Calculations on gaseous BCl2(dmp)⁺ (doublet, cation of: dichloro(3-dimethylaminopropyl)borane) with ωB97X-D3(BJ) yield a B Hirshfeld charge of 0.15 e, a Hirshfeld charge per Cl atom of 0.00 e, a Hirshfeld charge on the 3-dimethylaminopropyl ligand of 0.85 e, a Hirshfeld spin population on the B atom of 0.12, a Hirshfeld spin density on each chlorine atom of 0.09 and a Hirshfeld spin population on the 3-dimethylaminopropyl ligand of 0.70.

Calculations on ruthenium interstitial in amorphous HfAl2O5 (charge 0, mean over cells) with r2SCAN+rVV10 on r2SCAN geometries (remark: not checked against measurements; a learned potential made the glass; an electronic state is unsure; a lower path may be missing; a saddle is unconfirmed) yield an overall barrier to travel 10 Å from the most stable position of 3.21 eV.

Calculations on the cleavage of the Ga–P bond by HF in water for the Ga(OH)2(H2O)-PH2 cluster model of GaP (no further explicit waters, etchant at 1 mol/L, a path on which the metal first binds the new group) with r2SCAN-D4/SMD//B3LYP-D4 (remark: this method missed its lab check; includes the metal's uptake of water; the metal may hold too few waters) yield a ΔGPC relative to isolated reactants (T = 25 °C) of -41.3 kJ/mol.

With DD-r2SCAN, we obtain for Ni_Si in 4H-silicon carbide (on the hexagonal site of Si, net spin 2 μB at charge 0 and 3 μB at charge -1) (remark: such values missed their lab check) an Eem for electron capture at q = 0 (vertical, if radiative) of 2.27 eV, a vertical absorption energy for exciting an electron from the defect at charge -1 to the conduction band of 2.81 eV, an Eem^vert (h⁺ capture, initial q = -1) of 0.70 eV and a vertical photoionization energy for hole emission from charge state 0 of 1.24 eV.

Calculations on an adlayer of Me-amd on Al-terminated RuAl(100) (1.07 nm² cell, Me-amd: N,N'-dimethylacetamidinate) with rev-vdW-DF2 yield a work function at an adsorbate density of 0.9 nm⁻² of 2.66 eV, an average Bader charge per adsorbate at a coverage of 0.9 nm⁻² of -1.00 e, a work function at an adsorbate density of 1.9 nm⁻² of 2.26 eV, an average Bader charge per adsorbate at a coverage of 1.9 nm⁻² of -1.01 e, a work function at an adsorbate density of 2.8 nm⁻² of 2.00 eV and an average Bader charge per adsorbate at a coverage of 2.8 nm⁻² of -1.02 e.

With RPBE, we obtain for a single Cu adatom on Co(0001) with Mg in a quarter of its top layer (remark: the added element's arrangement is assumed) a nearest-neighbour distance to Co at the saddle point for the most facile hop of 2.28 angstrom, a perpendicular height at the transition state for the most favourable hop, referenced to the clean surface's highest atom of 1.29 angstrom, an atoms-in-molecules (AIM) charge at the saddle point of the minimum-barrier hop of -0.40 e and an abs(μ_spin) on the adatom (Hirshfeld, easiest-hop saddle) of 0.04 μ_B.

Calculations on the gas-phase ion-pair formation e⁻ + Re(OMe) → Re⁺ + OCH3⁻ + e⁻ with CCSD(T)//ωB97X-D3(BJ) (remark: not checked against measurements) yield a thermochemical onset at 0 K of 8.89 eV.

With r2SCAN+rVV10, we obtain for an isolated slab with 8 metal-atom layers built from bulk P21/c HfO2 in the (001) orientation (with 2 H2O taken up on each face per 26 Å² cell) (remark: not checked against measurements) an avg. bond length (cation layer no. 1 from the surface, top/bottom avg.) of 2.131 angstrom, an avg. bond length (cation layer no. 2 from the surface, top/bottom avg.) of 2.123 angstrom, an avg. bond length (cation layer no. 3 from the surface, top/bottom avg.) of 2.125 angstrom and an avg. bond length (cation layer no. 4 from the surface, top/bottom avg.) of 2.125 angstrom.

With HSE06-D3(BJ)//r2SCAN+rVV10, we obtain for the reaction GaI* + F* + HI(g) → GaI2* + HF(g) at a top Ga atom (originally bonded to 5 F) on five-coordinate site of GaF3(01-12) (2.01 nm² cell) (remark: not checked against measurements; a state may be metastable) a reaction energy of the ligand's uptake of 0.00 eV.

Calculations on a C atom (bonded to H and 2 C) of intact adsorbed hexafluoroacetylacetone (enol) on monoclinic ZrO2(-111) hydroxylated to 4.5 bridged OH groups/nm² (coverage 0.75 per nm²) with r2SCAN+rVV10 (remark: at best metastable, as a reacted form is lower; a bond of the surface opens) yield a length of the C–H bond of 1.08 angstrom, a minimum bond distance r_min(C–C) of 1.34 angstrom, a length of the longest carbon–carbon bond of 1.50 angstrom and a Δz above the uppermost heavy atom of the adsorbate-free surface of 2.1 angstrom.

With r2SCAN+rVV10, we obtain for an I atom (bonded to 3 Cu of the surface; one of 4 alike) of reacted GeI4 (split into GeI (on Cu) and 3 × I (on Cu)) on adsorbate-free Cu (111) facet (coverage 1.14 per nm²) (remark: other products may be lower) a minimum I–Cu bond distance to the substrate of 2.64 angstrom, a longest adsorbate–surface I–Cu bond of 2.67 angstrom and a Δz above the uppermost heavy atom of the adsorbate-free surface of 2.2 angstrom.

Calculations on the reaction chain-C6* → CCCCC* + C* on Ru(10-15) (chain-C6: a chain of bare carbon atoms) with optB88-vdW//rev-vdW-DF2 (remark: the same calculation in rev-vdW-DF2 missed its lab check) yield a forward barrier Ea,fwd, referenced to the adsorbed reactant of 1.18 eV.